{"compound": "monoclinic AgCuGa2Se2Te2", "space_group": "C2", "method": "r²SCAN+rVV10", "calculated density [g/cc]": 5.86, "E_compound − E_competing phases [meV per atom]": 34, "energy of cohesion [eV atom⁻¹]": 3.37}
{"compound": "Cs24Pr8Sb15O45(BO3)", "space_group": "P3m1", "method": "DFT (r2SCAN)", "calculated density [g/cc]": 5.17, "E_compound − E_competing phases [meV per atom]": 5}
{"compound": "orthorhombic La-Rh-Zn compound La2RhZn", "space_group": "Amm2", "method": "DFT (r2SCAN)", "calculated density [g/cc]": 7.22, "E_compound − E_competing phases [meV per atom]": 56, "energy of cohesion [eV atom⁻¹]": 4.22, "D(EF) [per eV per atom]": 0.90}
{"compound": "Ag8GeAs7Se16", "space_group": "P-1", "method": "r²SCANh", "calculated density [g/cc]": 6.39, "E_compound − E_competing phases [meV per atom]": 101}
{"compound": "monoclinic osmium digermanide", "space_group": "C2/m", "experiment": "density 11.1 g/cm³ (monoclinic, pycnometric)", "method": "DFT (r2SCAN)", "calculated density [g/cc]": 11.83, "E_compound − E_competing phases [meV per atom]": -11, "energy of cohesion [eV atom⁻¹]": 5.35, "D(EF) [per eV per atom]": 0.09}
{"compound": "hexagonal Cu72AgSi23 (copper silver silicide)", "space_group": "P-6m2", "method": "DFT-PBEsol", "calculated density [g/cc]": 7.95, "E_compound − E_competing phases [meV per atom]": 16, "D(EF) [per eV per atom]": 0.28}
{"compound": "tetragonal La-Ti-Ir compound LaTi2Ir2", "space_group": "I4/mmm", "method": "DFT (r2SCAN)", "calculated density [g/cc]": 10.26, "E_compound − E_competing phases [meV per atom]": -53, "energy of cohesion [eV atom⁻¹]": 6.39, "D(EF) [per eV per atom]": 0.96}
{"compound": "Ag6Cd2Sn", "space_group": "P-1", "method": "r²SCAN+rVV10", "calculated density [g/cc]": 10.02, "E_compound − E_competing phases [meV per atom]": 23, "energy of cohesion [eV atom⁻¹]": 2.82, "D(EF) [per eV per atom]": 0.27}
{"compound": "tetragonal AgHg2AlSe4 (silver mercury aluminum selenide)", "space_group": "I-42m", "method": "DFT (r2SCAN)", "calculated density [g/cc]": 6.56, "E_compound − E_competing phases [meV per atom]": 8, "energy of cohesion [eV atom⁻¹]": 2.68}
{"compound": "orthorhombic La3AlO6 (lanthanum aluminum oxide)", "space_group": "Cmc21", "method": "DFT (r2SCAN)", "calculated density [g/cc]": 5.76, "E_compound − E_competing phases [meV per atom]": 23, "energy of cohesion [eV atom⁻¹]": 6.87}
{"compound": "orthorhombic Mn2ScO5 (manganese scandium oxide)", "space_group": "Cmcm", "method": "DFT (r2SCAN)", "calculated density [g/cc]": 4.28, "E_compound − E_competing phases [meV per atom]": 57, "energy of cohesion [eV atom⁻¹]": 5.66, "D(EF) [per eV per atom]": 0.13}
{"compound": "monoclinic Ca-Pt-Pb compound Ca2Pt2Pb", "space_group": "C2/c", "method": "DFT (r2SCAN)", "calculated density [g/cc]": 9.72, "E_compound − E_competing phases [meV per atom]": -20, "energy of cohesion [eV atom⁻¹]": 4.57, "D(EF) [per eV per atom]": 0.54}
{"compound": "tetragonal Ag2BeO4Si", "space_group": "I-4", "method": "DFT (r2SCAN)", "calculated density [g/cc]": 5.92, "E_compound − E_competing phases [meV per atom]": 9, "energy of cohesion [eV atom⁻¹]": 5.13}
{"compound": "monoclinic ordered Hf0.25Ti0.75C", "space_group": "C2/m", "method": "DFT (r2SCAN)", "calculated density [g/cc]": 7.14, "E_compound − E_competing phases [meV per atom]": 40, "energy of cohesion [eV atom⁻¹]": 7.33, "D(EF) [per eV per atom]": 0.13}
{"compound": "hexagonal U-Ir-Al compound UIrAl", "space_group": "P-62m", "method": "DFT (r2SCAN)", "calculated density [g/cc]": 13.33, "E_compound − E_competing phases [meV per atom]": -76, "energy of cohesion [eV atom⁻¹]": 6.20, "D(EF) [per eV per atom]": 0.76}
{"compound": "NaMg4P3", "space_group": "P4/mmm", "method": "r²SCAN+rVV10", "calculated density [g/cc]": 1.98, "E_compound − E_competing phases [meV per atom]": 124, "energy of cohesion [eV atom⁻¹]": 3.05}
{"compound": "monoclinic Cl2Hg2O2Sr", "space_group": "P21/c", "method": "DFT (r2SCAN)", "calculated density [g/cc]": 6.80, "E_compound − E_competing phases [meV per atom]": -39, "energy of cohesion [eV atom⁻¹]": 3.06}
{"compound": "t-barium tin tetrafluoride", "experiment": "density 5.15 g/cm³ (tetragonal, X-ray density)", "method": "rev-vdW-DF2", "calculated density [g/cc]": 5.27, "E_compound − E_competing phases [meV per atom]": -23}
{"compound": "monoclinic RuW7S16 (ruthenium tungsten sulfide)", "space_group": "Cm", "system": "spin-restricted", "method": "HSE06+D3", "calculated density [g/cc]": 7.82}
{"compound": "tetragonal Y4Ga2N (yttrium gallium nitride)", "space_group": "I4/mmm", "method": "DFT-PBEsol", "calculated density [g/cc]": 5.35, "E_compound − E_competing phases [meV per atom]": 98, "D(EF) [per eV per atom]": 0.48}
{"compound": "w-indium mononitride", "system": "spin-restricted", "experiment": "InN (wurtzite, P63mc): density 6810 kg/m³ (300 K), cohesive energy 3.98 eV per atom", "method": "DFT (r2SCAN)", "calculated density [g/cc]": 6.86, "energy of cohesion [eV atom⁻¹]": 3.69}
{"compound": "tetragonal TlAlSe2 (thallium aluminum selenide)", "space_group": "I4/mcm", "method": "DFT (r2SCAN)", "calculated density [g/cc]": 6.07, "E_compound − E_competing phases [meV per atom]": 9, "energy of cohesion [eV atom⁻¹]": 3.57}
{"compound": "δ-AuSn", "experiment": "density 11.6 g/cm³ (NiAs type)", "method": "r²SCAN+rVV10", "calculated density [g/cc]": 11.59, "E_compound − E_competing phases [meV per atom]": -32, "energy of cohesion [eV atom⁻¹]": 3.78, "D(EF) [per eV per atom]": 0.32}
{"compound": "olivine-type sodium tetrachlorozincate", "method": "r²SCAN+rVV10", "calculated density [g/cc]": 2.47, "E_compound − E_competing phases [meV per atom]": -12, "energy of cohesion [eV atom⁻¹]": 3.16}
{"compound": "monoclinic NaSe6Te2Zr4", "space_group": "C2/m", "method": "DFT (r2SCAN)", "calculated density [g/cc]": 4.89, "E_compound − E_competing phases [meV per atom]": 8, "energy of cohesion [eV atom⁻¹]": 4.81, "D(EF) [per eV per atom]": 0.38}
{"compound": "Ag18Bi5WSe18", "space_group": "P3", "method": "r²SCAN+rVV10", "calculated density [g/cc]": 7.83, "E_compound − E_competing phases [meV per atom]": 117, "energy of cohesion [eV atom⁻¹]": 3.16, "D(EF) [per eV per atom]": 0.00}
{"compound": "LiNbO3-type ZnSnO3", "space_group": "R3c", "method": "r²SCAN+rVV10", "calculated density [g/cc]": 6.91, "E_compound − E_competing phases [meV per atom]": 22, "energy of cohesion [eV atom⁻¹]": 4.56}
{"compound": "HfTiN2", "space_group": "R-3m", "method": "DFT (r2SCAN)", "calculated density [g/cc]": 9.95, "E_compound − E_competing phases [meV per atom]": 41, "energy of cohesion [eV atom⁻¹]": 7.05, "D(EF) [per eV per atom]": 0.39}
{"compound": "hexagonal Pr-Ni-Pt compound PrNi2Pt3", "space_group": "P6/mmm", "method": "DFT (r2SCAN)", "calculated density [g/cc]": 13.99, "E_compound − E_competing phases [meV per atom]": -15, "D(EF) [per eV per atom]": 0.79}
{"compound": "tetragonal Sr23Ca8YO32 (strontium calcium yttrium oxide)", "space_group": "P4/mmm", "method": "r²SCAN0", "calculated density [g/cc]": 4.75, "E_compound − E_competing phases [meV per atom]": 54}
{"compound": "monoclinic Bi3S6Te", "space_group": "P21/m", "system": "spin-restricted", "method": "r²SCAN+rVV10", "calculated density [g/cc]": 6.08, "energy of cohesion [eV atom⁻¹]": 3.18, "D(EF) [per eV per atom]": 0.117}
{"compound": "cubic Hf-Rh compound HfRh31", "space_group": "Pm-3m", "method": "DFT (r2SCAN)", "calculated density [g/cc]": 12.58, "E_compound − E_competing phases [meV per atom]": 22, "energy of cohesion [eV atom⁻¹]": 5.53, "D(EF) [per eV per atom]": 1.24}